[DFT-r2SCAN] trigonal Ba-Mg-Au-Al compound BaMgAu₂Al₂ (space group P3̄m1, trigonal): orbital-resolved DOS at EF for Ba 5d (eV⁻¹ per Ba atom) = 0.53, orbital-resolved DOS at EF for Au 5d (eV⁻¹ per Au atom) = 0.066, orbital-resolved DOS at EF for Al 3p (eV⁻¹ per Al atom) = 0.52
[DFT-r2SCAN] cubic BaNiAs (barium nickel arsenide) (space group P2₁3, cubic): orbital-resolved DOS at EF for Ba 5d (eV⁻¹ per Ba atom) = 0.25, orbital-resolved DOS at EF for Ni 3d (eV⁻¹ per Ni atom) = 0.61, orbital-resolved DOS at EF for As 4s (eV⁻¹ per As atom) = 0.016, orbital-resolved DOS at EF for As 4p (eV⁻¹ per As atom) = 0.38
[DFT-r2SCAN] monoclinic Mg₂CuGe (magnesium copper germanide) (space group P2₁/m, monoclinic): orbital-resolved DOS at EF for Cu 3d (eV⁻¹ per Cu atom) = 0.085, orbital-resolved DOS at EF for Ge 4s (eV⁻¹ per Ge atom) = 0.023, orbital-resolved DOS at EF for Ge 4p (eV⁻¹ per Ge atom) = 0.56
[DFT-r2SCAN] monoclinic Cu-Zn compound Cu₇Zn₃ (space group C2/m, monoclinic): orbital-resolved DOS at EF for Cu 3d (eV⁻¹ per Cu atom) = 0.088, orbital-resolved DOS at EF for Zn 3d (eV⁻¹ per Zn atom) = 0.007
[DFT-r2SCAN] cubic ordered Sr₀.₅Ca₀.₅B₆ (space group Fm3̄m, cubic): orbital-resolved DOS at EF for Sr 4d (eV⁻¹ per Sr atom) = 0.019, orbital-resolved DOS at EF for Ca 3d (eV⁻¹ per Ca atom) = 0.018, orbital-resolved DOS at EF for B 2p (eV⁻¹ per B atom) = 0.011
[r2SCAN+rVV10] K3Mn2S4 (space group C2/c): orbital-resolved DOS at EF for Mn 3d (eV⁻¹ per Mn atom) = 0.28, orbital-resolved DOS at EF for S 3p (eV⁻¹ per S atom) = 0.24
[r2SCAN+U] monoclinic Sr₄Ca₄CuCo₇O₂₄ (space group Cm, monoclinic): orbital-resolved DOS at EF for Sr 4d (eV⁻¹ per Sr atom) = 0.008, orbital-resolved DOS at EF for Ca 3d (eV⁻¹ per Ca atom) = 0.010, orbital-resolved DOS at EF for Cu 3d (eV⁻¹ per Cu atom) = 0.54, orbital-resolved DOS at EF for Co 3d (eV⁻¹ per Co atom) = 0.12, orbital-resolved DOS at EF for O 2p (eV⁻¹ per O atom) = 0.22
[DFT-r2SCAN] orthorhombic Ca₂CoRh₂Ir₂B₄ (space group Fmmm, orthorhombic): orbital-resolved DOS at EF for Ca 3d (eV⁻¹ per Ca atom) = 0.14, orbital-resolved DOS at EF for Co 3d (eV⁻¹ per Co atom) = 0.81, orbital-resolved DOS at EF for Rh 4d (eV⁻¹ per Rh atom) = 0.40, orbital-resolved DOS at EF for Ir 5d (eV⁻¹ per Ir atom) = 0.27, orbital-resolved DOS at EF for B 2p (eV⁻¹ per B atom) = 0.22
[DFT-r2SCAN] tetragonal Y-Rh-Ga compound Y₅Rh₂Ga (space group I4/mcm, tetragonal): orbital-resolved DOS at EF for Y 4d (eV⁻¹ per Y atom) = 0.88, orbital-resolved DOS at EF for Rh 4d (eV⁻¹ per Rh atom) = 0.33, orbital-resolved DOS at EF for Ga 4s (eV⁻¹ per Ga atom) = 0.016, orbital-resolved DOS at EF for Ga 4p (eV⁻¹ per Ga atom) = 0.60
[DFT-r2SCAN] rhombohedral ordered Ba₀.₂₅Sr₀.₇₅Mg₂ (space group R3m, rhombohedral): orbital-resolved DOS at EF for Ba 5d (eV⁻¹ per Ba atom) = 1.53, orbital-resolved DOS at EF for Sr 4d (eV⁻¹ per Sr atom) = 1.22
[DFT-r2SCAN] tetragonal VNi₄P₂ (vanadium nickel phosphide) (space group P4₂/mnm, tetragonal): orbital-resolved DOS at EF for V 3d (eV⁻¹ per V atom) = 1.05, orbital-resolved DOS at EF for Ni 3d (eV⁻¹ per Ni atom) = 0.47, orbital-resolved DOS at EF for P 3p (eV⁻¹ per P atom) = 0.20
[DFT-r2SCAN] BaSr4In2 (space group R-3m): orbital-resolved DOS at EF for Ba 5d (eV⁻¹ per Ba atom) = 0.043, orbital-resolved DOS at EF for Sr 4d (eV⁻¹ per Sr atom) = 0.10, orbital-resolved DOS at EF for In 5s (eV⁻¹ per In atom) = 0.003, orbital-resolved DOS at EF for In 5p (eV⁻¹ per In atom) = 0.33
[r2SCAN+rVV10] Ag2SnSe3 (space group Imm2): orbital-resolved DOS at EF for Ag 4d (eV⁻¹ per Ag atom) = 0.022, orbital-resolved DOS at EF for Sn 5s (eV⁻¹ per Sn atom) = 0.002, orbital-resolved DOS at EF for Sn 5p (eV⁻¹ per Sn atom) = 0.003, orbital-resolved DOS at EF for Se 4p (eV⁻¹ per Se atom) = 0.042
[DFT-r2SCAN] monoclinic CuCo₂Cr₆Se₁₂ (copper cobalt chromium selenide) (space group C2/m, monoclinic): orbital-resolved DOS at EF for Cu 3d (eV⁻¹ per Cu atom) = 0.52, orbital-resolved DOS at EF for Co 3d (eV⁻¹ per Co atom) = 0.13, orbital-resolved DOS at EF for Cr 3d (eV⁻¹ per Cr atom) = 0.12, orbital-resolved DOS at EF for Se 4p (eV⁻¹ per Se atom) = 0.26
[DFT-r2SCAN] hexagonal Zr-Cu-Au-Al compound ZrCuAuAl (space group P6̄m2, hexagonal): orbital-resolved DOS at EF for Zr 4d (eV⁻¹ per Zr atom) = 1.05, orbital-resolved DOS at EF for Cu 3d (eV⁻¹ per Cu atom) = 0.12, orbital-resolved DOS at EF for Au 5d (eV⁻¹ per Au atom) = 0.16, orbital-resolved DOS at EF for Al 3p (eV⁻¹ per Al atom) = 0.50
[DFT-r2SCAN] Sr3Ta5O15 (space group P4/mbm): orbital-resolved DOS at EF for Sr 4d (eV⁻¹ per Sr atom) = 0.013, orbital-resolved DOS at EF for Ta 5d (eV⁻¹ per Ta atom) = 0.44, orbital-resolved DOS at EF for O 2p (eV⁻¹ per O atom) = 0.013
[DFT-r2SCAN] YMg6Ag4 (space group P-6m2): orbital-resolved DOS at EF for Y 4d (eV⁻¹ per Y atom) = 1.76, orbital-resolved DOS at EF for Ag 4d (eV⁻¹ per Ag atom) = 0.035
[DFT-r2SCAN] Ba4SrBi3O12 (space group Im-3m): orbital-resolved DOS at EF for Ba 5d (eV⁻¹ per Ba atom) = 0.003, orbital-resolved DOS at EF for Sr 4d (eV⁻¹ per Sr atom) = 0.076, orbital-resolved DOS at EF for Bi 6s (eV⁻¹ per Bi atom) = 0.24, orbital-resolved DOS at EF for Bi 6p (eV⁻¹ per Bi atom) = 0.032, orbital-resolved DOS at EF for O 2p (eV⁻¹ per O atom) = 0.14
[DFT-r2SCAN] tetragonal Ca₂Pd₄Ge₃Sb (space group P4̄m2, tetragonal): orbital-resolved DOS at EF for Ca 3d (eV⁻¹ per Ca atom) = 0.32, orbital-resolved DOS at EF for Pd 4d (eV⁻¹ per Pd atom) = 0.28, orbital-resolved DOS at EF for Ge 4s (eV⁻¹ per Ge atom) = 0.066, orbital-resolved DOS at EF for Ge 4p (eV⁻¹ per Ge atom) = 0.54, orbital-resolved DOS at EF for Sb 5s (eV⁻¹ per Sb atom) = 0.058, orbital-resolved DOS at EF for Sb 5p (eV⁻¹ per Sb atom) = 0.39
[DFT-r2SCAN] rhombohedral Y-Pt-Au compound Y₃Pt₇Au₂ (space group R3̄m, rhombohedral): orbital-resolved DOS at EF for Y 4d (eV⁻¹ per Y atom) = 0.47, orbital-resolved DOS at EF for Pt 5d (eV⁻¹ per Pt atom) = 0.45, orbital-resolved DOS at EF for Au 5d (eV⁻¹ per Au atom) = 0.098
[r2SCAN+rVV10] cubic PbLa₃I₃ (lead lanthanum iodide) (space group I4₁32, cubic): orbital-resolved DOS at EF for Pb 6s (eV⁻¹ per Pb atom) = 0.00, orbital-resolved DOS at EF for Pb 6p (eV⁻¹ per Pb atom) = 0.074, orbital-resolved DOS at EF for La 5d (eV⁻¹ per La atom) = 0.82, orbital-resolved DOS at EF for La 4f (eV⁻¹ per La atom) = 0.13, orbital-resolved DOS at EF for I 5p (eV⁻¹ per I atom) = 0.035
[r2SCAN+rVV10] monoclinic RuBr₃F (space group P2/c, monoclinic): orbital-resolved DOS at EF for Ru 4d (eV⁻¹ per Ru atom) = 0.94, orbital-resolved DOS at EF for Br 4p (eV⁻¹ per Br atom) = 0.25, orbital-resolved DOS at EF for F 2p (eV⁻¹ per F atom) = 0.050
[DFT-r2SCAN] triclinic Ni-Pt compound Ni₃Pt₇ (space group P1̄, triclinic): orbital-resolved DOS at EF for Ni 3d (eV⁻¹ per Ni atom) = 1.00, orbital-resolved DOS at EF for Pt 5d (eV⁻¹ per Pt atom) = 0.85
[DFT-r2SCAN] hexagonal Ca-Ag-Zn compound CaAg₃Zn₂ (space group P6₃/mmc, hexagonal): orbital-resolved DOS at EF for Ca 3d (eV⁻¹ per Ca atom) = 0.42, orbital-resolved DOS at EF for Ag 4d (eV⁻¹ per Ag atom) = 0.034, orbital-resolved DOS at EF for Zn 3d (eV⁻¹ per Zn atom) = 0.004